When Cs4SnCl6 [P4/nmm] is calculated with r2SCAN+rVV10, the total magnetic moment per atom is 0.0 μB/atom. We ran DFT-PBE on AgLaO2 [R-3m] and found that its total magnetic moment per atom is 0.0 μB/atom. When NaGeVSiO6 [C2] is calculated with r2SCAN+U, the total magnetic moment per atom is 0.0 μB/atom. When KAgCl3 [I4/m] is calculated with HSEsol, the total magnetic moment per atom is 0.0 μB/atom. We ran DFT-r2SCAN on Ca4Gd3At17 [Cm] (remark: the magnetic order is undecided) and found that its total magnetic moment per atom is 0.9 μB/atom. We ran DFT-r2SCAN on Fr2CdSnPo4 [C2] and found that its total magnetic moment per atom is 0.0 μB/atom. We ran r2SCAN+rVV10 on Sc2CF2 [P21/m] and found that its total magnetic moment per atom is 0.0 μB/atom. When Ba2Au(PO4)2 [C2/m] is calculated with DFT-r2SCAN, the total magnetic moment per atom is 0.0 μB/atom. We ran DFT-PBE on MoN2 [P63/mmc] and found that its total magnetic moment per atom is 0.0 μB/atom. We ran DFT-PBE on LaNiSb [P63/mmc] and found that its total magnetic moment per atom is 0.0 μB/atom. We ran DFT-PBE on VPt8 [I4/mmm] and found that its total magnetic moment per atom is 0.0 μB/atom. When GaTeF7 [P1] is calculated with r2SCAN+rVV10, the total magnetic moment per atom is 0.0 μB/atom.